Calculated properties

## gas-phase dissociative electron attachment e⁻ + Mo(NtBu)Me2 → Mo(NtBu)Me + CH3⁻
r2SCAN-D4//ωB97X-D3(BJ) results
remark: not checked against measurements
Eth (thermochemical, 0 K): 2.62 eV

## gas-phase dissociative electron attachment e⁻ + SiH2(nBu) → SiH2⁻ + nBu
B2GP-PLYP-D3(BJ)//ωB97X-D3(BJ) results
remark: not checked against measurements
Eth (thermochemical, 0 K): 1.62 eV

## dissociative electron ionisation of an isolated SiHBrI2 molecule giving neutral SiBrI2, H⁺ and 2 outgoing electrons
B2GP-PLYP-D3(BJ)//ωB97X-D3(BJ) results
remark: not checked against measurements
Eth (thermochemical, 0 K): 17.05 eV

## InCl2⁺ + Cl + 2e⁻ channel in electron ionization of gaseous InCl3
CCSD(T)//ωB97X-D3(BJ) results
remark: not checked against measurements
Eth (thermochemical, 0 K): 11.80 eV